Calculated properties

1. missing O atom with H added, near the boundary of amorphous La2O3 on amorphous SiO2, d_int = 3.1 Å (in a-La2O3, from interface #1): r2SCAN (remark: one site in one model; a metastable level in HSE06; the passivant doesn't stay bonded at the defect; includes a wider rearrangement of the stack; its depth differs with its charge; the same calculation in HSE06 missed its lab check) transition level above valence band of amorphous La2O3 (+2/+1) 1.41 eV